Simulation summary

crystal; symmetry; case; theory; remark; electron affinity [eV]
(110) orthorhombic SnSrO₃ surface; Cmcm; 9.2 Å thick; HSE06 hybrid DFT; -; 2.52
YbOBr; P4/nmm; sheet, 2 layers; sX-LDA; 4f levels left out; 2.65
(100) monoclinic MnMgRbCl₆ surface; C2; 9.8 Å thick; DFT (PBEsol); -; 5.95
(100) monoclinic CdPb₄Te₅ surface; C2/m; 15.4 Å thick; HSE06 hybrid DFT; -; 3.80
(010) monoclinic Sn₃GeSi₂ surface; Cm; hydrogen-terminated film, 8.5 Å thick; rMS-RPBEl; -; 3.30
NaBa2O6I; Fm-3m; (110) surface, 5.9 Å film; r2SCAN meta-GGA; -; 2.69
(11-20) rhombohedral BeK₂Rb₂As₂ surface; R-3m; 14.2 Å thick; mBEEF; -; 2.18
ZnSn₄MgO₆; -; 2D sheet; DFT (PBEsol); doubtful; 2.64